First-principles data

crystal	symmetry	functional	remark	result
Sr$_{2}$CrTaO$_{6}$	#87	HSE06	not the ground state	maximum local spin moment 2.807 Bohr magnetons; median energy of optical excitations 9.713 eV
Hf4Ta4MnRu7	P-43m	AM05	-	mean density of states in a window of roughly ±0.4 eV centred on E$_{F}$ 0.823 states/eV per atom